Simulation summary

* amorphous LaAlO3, P on Al's site, mean over sites: HSE06 (remark: this method missed its lab check; a learned potential made the glass; only 2 of 6 sites gave a value) unrelaxed charge transition level from E_VBM, +1 → +2 in the +1 geometry 1.04 eV, E_CBM − ε_vert(+1→+2) 4.22 eV, unrelaxed charge transition level from E_VBM, +1 → 0 in the +1 geometry 4.91 eV, E_CBM − ε_vert(+1→0) 0.35 eV
* a-Al18.18O63.64Zr18.18, silver at the aluminum position, site-averaged: HSE06 (remark: this method failed its lab check; a learned potential made the glass) ε(0/+) − E_v 1.14 eV, E_c − ε(0/+) 4.13 eV, ε(-/0) − E_v 2.01 eV, E_c − ε(-/0) 3.26 eV, ε(2-/-) − E_v 2.34 eV, E_c − ε(2-/-) 2.94 eV
* amorphous Al82Hf18 oxynitride with 48% N: r2SCAN+rVV10 (remark: a learned potential made the glass) average Born effective charge of Al 2.71 e, average Born effective charge of Hf 4.36 e, average Born effective charge of N -2.53 e, average Born effective charge of O -2.18 e
* a-As39Te31Ge30: r2SCAN with HSE06's shift (remark: a learned potential made the glass; this method failed a lab check: Tauc gap, between like materials) computed Tauc gap 0.420 eV